DFT results

FeTi$_2$S$_4$ (C2/m) by GGA-PBE → volume 15.5 Å³ per atom